Within r2SCAN molecular dynamics, the recoil ejection of O from the surface of uncovered amorphous HfO2 surface (PKA: O with 4 O–Hf bonds to the surface, depth from topmost atom: 2.20 Å, direction: outward normal, cell: 1.19 nm², temperature: 0 K) (remark: not checked against measurements; a learned potential made the glass) is found to have a minimum recoil energy for ejection of 11.1 eV and a threshold recoil energy as a multiple of the removal energy without relaxation of 1.17.